Calculated properties

h-BN in #194, pair made of magnesium substituting for boron and an interstitial hydrogen atom, experimental lattice parameters, q = -1, S = 1/2, approximately Cs symmetry / HSE (remark: this charge is never the stable one) / net unpaired spin on all boron atoms combined: 0.60 electrons / net unpaired spin on all hydrogen atoms combined: 0.00 electrons / net unpaired spin on all magnesium atoms combined: 0.18 electrons / net unpaired spin on all nitrogen atoms combined: 0.21 electrons
ZrSiO4 in I41/amd, Y on Zr's site next to interstitial H, charge 0, C1 symmetry / RPBE at r2SCAN's lattice (remark: the structure may be metastable in r2SCAN) / H–O bond length at the defect: 1.004 Å / H···O distance from the defect H atom to the nearest acceptor it points toward: 1.808 Å
gas-phase dissociation SiMe3(NHtBu) → SiMe2(NHtBu) + CH3 / CCSD(T)//ωB97X-D3(BJ) (remark: not checked against measurements) / 0 K bond dissociation energy: 3.89 eV
amorphous InGaZnO_x (In/Ga/Zn molar ratio 1/3/2), O atom (bonded to 1 Ga and 2 Zn; to 1 Ga and 3 Zn without the defect; 3.72 Å from the defect) at interstitial H (charge -1; as H on metal; nearest metals Ga at 1.6 Å, Zn at 2.3 Å, Zn at 2.4 Å, Ga at 2.7 Å and Zn at 3.1 Å) / HSE06 on r2SCAN geometries (remark: such values missed their lab check; a learned potential made the glass; usually not the lowest form at this charge) / ¹⁷O quadrupole coupling constant (C_Q): 3.95 MHz
polar orthorhombic (Pca21) HfO2 with Sc on 6.25% of the cation sites and compensating vacancies on 1.56% of the O sites, clamped to the polar phase's (111) plane at -2% biaxial strain, in its own lowest orientation, one quasi-random Hf30Sc2O63 cell / GGA-PBEsol (remark: not checked against measurements) / smallest pseudocubic lattice constant: 4.988 Å / intermediate edge length of the pseudocubic cell: 5.022 Å / largest pseudocubic lattice parameter: 5.173 Å
Br-covered Ag(111) at a coverage of 4.6 Br atoms/nm², starting from the clean surface, cell area 0.86 nm² / r2SCAN+rVV10 / number of severed backbonds in the slab cell: 0
amorphous SiO2 with a surface OH density of 4.1 nm⁻², band of the O-H stretch of OH bonded to Si (2 modes per cell) at the reacting site before the step O-H* + SiMe3(NC4H8) → O-SiMe2(NC4H8)* + CH4, simulation cell of 1.5 nm² / r2SCAN+rVV10 (remark: such values missed their lab check in r2SCAN+rVV10; one small patch, and a learned potential made the glass) / minimum harmonic wavenumber among the band's modes: 3844 cm^-1 / harmonic wavenumber of the highest mode in the band: 3851 cm^-1 / vibrational wavenumber (harmonic, probing field normal to the surface): 3850 cm^-1 / harmonic IR band position for light polarized parallel to the surface: 3845 cm^-1
a 3-atom Sb cluster on hydroxylated α-Al2O3(0001), with 15.3 bridging OH per nm², lowest form found, unreacted with the surface / rev-vdW-DF2 (remark: the same calculation in r2SCAN+rVV10 missed its lab check; the flat form isn't level) / E_b/n relative to isolated adatoms (positive = attractive): 1.59 eV / energy required to detach a single atom from the cluster onto the bare surface as an isolated adatom: 2.12 eV / binding energy per atom relative to free atoms (positive = bound): 2.20 eV
Hf on Ti's site in amorphous Ti35Al15N50, mean over sites / r²SCAN (remark: not checked against measurements; a learned potential made the glass; some hops don't start from their lowest state; only 2 sites gave a value; sites were chosen for an easy hop of the host's atom) / E_bind to an adjacent Ti vacancy (> 0 for attraction): 0.17 eV / activation energy of the vacancy hop relative to that of Ti itself (difference in barriers minus vacancy binding): -0.48 eV
O(2×2)/Ru(0001) surface with hcp-site O at 1/4 ML coverage, Cl atom (bonded to 3 Ru of the surface; one of 2 alike) of reacted SiMeCl3 (split into CH3ClSi (on O and Ru) and 2 × Cl (on Ru)), areal coverage of 0.99 per square nanometer / RPBE ΔSCF on r2SCAN+rVV10 geometries (remark: its lab check passed, but had no case like this; other products may be lower) / BE(Cl 2p3/2) relative to the Fermi edge with single-line experimental calibration: 198.55 eV
amorphous InGaZnO_x (In/Ga/Zn molar ratio 2/3/1), Ga atom (bonded to 4 O; 3.95 Å from the defect) at an O vacancy (charge +2; the missing O was bonded to 2 Ga and 1 Zn; nearest metals Ga at 2.0 Å, Zn at 2.1 Å, Zn at 2.7 Å, Ga at 3.2 Å and Ga at 3.2 Å) / HSE06 on r2SCAN geometries (remark: such values missed their lab check; a learned potential made the glass; includes a lasting rearrangement of the glass) / ⁷¹Ga QCC (C_Q): -17.9 MHz
the gas-phase reaction W(O)Me4 → W(O)Me3 + Me / a collision-limit estimate on PBE0-D3(BJ) (remark: not checked against measurements) / log₁₀ of the upper-bound high-pressure-limit rate coefficient in s⁻¹ at 200 °C: -1.1 / log₁₀ of the upper-bound high-pressure-limit rate coefficient in s⁻¹ at 300 °C: 2.4 / log₁₀ of the upper-bound high-pressure-limit rate coefficient in s⁻¹ at 400 °C: 4.8